compound & case & method & remark & result \\
\hline
sapphire (Al$_{2}$O$_{3}$) & H$_\text{i}$–Zr$_\text{Al}$ center, charge -1, C3 symmetry, local vibrational mode: the 2nd highest of 2, 2-fold degenerate & RPBE at r2SCAN's lattice & - & harmonic wavenumber 1158 cm-1 \\
GaN & N$_\text{Ga}$, charge +2, Cs symmetry, local vibrational mode: the highest of 7, mainly a stretch of N-N & HSE06 at r2SCAN's lattice & - & harmonic wavenumber 1275 cm-1 \\
AlN & H$_\text{i}$–Zn$_\text{Al}$ center, charge 0, C3v symmetry, local vibrational mode: the only one, mainly a stretch of N-H & PBEsol at r2SCAN's lattice & - & harmonic wavenumber 3371 cm-1 \\
bare Co(0001) & band of the skeletal bend at S bonded to C and three Co (mixed with the Co-S stretch of S bonded to C and three Co; skeletal bend at Co bonded to 9 Co and S; one mode per cell) at the reacting site after the step EtSH → SEt* + H* (EtSH dissociates at a bond to H), 0.8 nm² cell & rev-vdW-DF2 & such values missed their lab check in r2SCAN+rVV10; the product may have lower forms & harmonic wavenumber 374 cm-1 \\
gaseous InBr3⁺ & doublet, cation of: indium tribromide & ωB97X-D3(BJ) & - & harmonic wavenumber (mode 1 of 6 in ascending order) 47 cm-1; harmonic wavenumber (mode 2 of 6 in ascending order) 65 cm-1; harmonic wavenumber (mode 3 of 6 in ascending order) 124 cm-1; harmonic wavenumber (mode 4 of 6 in ascending order) 183 cm-1; harmonic wavenumber (mode 5 of 6 in ascending order) 231 cm-1; harmonic wavenumber (mode 6 of 6 in ascending order) 358 cm-1 \\
4H-SiC & O$_\text{i}$–C$_\text{i}$ center, 4H polytype, charge 0, C1 symmetry, local vibrational mode: the 5th highest of 6, mostly of atoms other than the defect's C and O, in a phonon gap & r²SCAN & its lab check passed, but had no case like this & harmonic wavenumber 702 cm-1; harmonic wavenumber (¹³C in place of ¹²C at the defect's C) 700 cm-1 \\
low quartz (SiO$_{2}$) & Zr$_\text{Si}$–C$_\text{Si}$ center, charge 0, C1 symmetry, local vibrational mode: the 4th highest of 5, in a phonon gap & r²SCAN & its lab check passed, but had no case like this; the structure may be metastable in r2SCAN & harmonic wavenumber 938 cm-1; harmonic wavenumber (¹³C in place of ¹²C at the defect's C) 926 cm-1 \\
otherwise hydrogen-saturated 2×1 silicon (001) surface & loss peak (mostly the Ge-H stretch of GeH2 bonded to two Si; the higher in wavenumber of 2 such) in the infrared difference spectrum (after less before, reacting groups only, field normal to the surface, 20 cm-1 line width) of the step Cl* + H* → HCl(g) (with both atoms from the first of two neighbouring top atoms that aren't dimerised (SiH-Cl and GeH-H); each site atom also has an outer H), lateral cell size 2.4 nm² & r2SCAN+rVV10 & the product may have lower forms & harmonic wavenumber 2153 cm-1 \\